Computed values

aqueous [Zr(C₂H₃O₂)₂(OH)₂(H₂O)] complex, distorted pentagonal bipyramidal, singlet, ligand bound by 4 carboxyl O; ligand, in any protonation state: acetate by B3LYP-D4/C-PCM with no outer waters => bond distance from zirconium to the nearest carboxyl oxygen of the ligand 2.258 Å, longest bond distance between Zr and a carboxyl O of the ligand 2.286 Å, shortest zirconium–hydroxide bond length 1.970 Å, maximum Zr–OH bond distance 1.998 Å, Zr–O_w bond distance 2.330 Å
aqueous [Zr(C₂O₄)₂(H₂O)₄] complex, square antiprismatic, singlet, ligand bound by 4 carboxyl O; ligand, in any protonation state: oxalate by B3LYP-D4/C-PCM with no outer waters => bond distance from zirconium to the nearest carboxyl oxygen of the ligand 2.138 Å, longest bond distance between Zr and a carboxyl O of the ligand 2.175 Å, shortest bond distance between zirconium and an aqua ligand 2.290 Å, maximum Zr–O(water) bond length 2.303 Å